Q: What does a mean-field microkinetic model on rev-vdW-DF2 (worse than guessing on published processes) give for the Mo(C6H6)(CO)3/CH3CH(CH3)OH thermal ALD process for Mo on Mo(110) (doses: 10 Pa for 2 s then 100 Pa for 10 s, with 5 s purges) (remark: this model missed its lab check; the model has no sink for the precursor's carbon, so any that stays limits growth; no growth of Mo, with solid C favoured; that may be false, as this functional puts deposition too far uphill; the precursor alone deposits more if its residues can form a compound)?
A: The net Mo growth per cycle (400 °C) is 0.036 atoms/nm².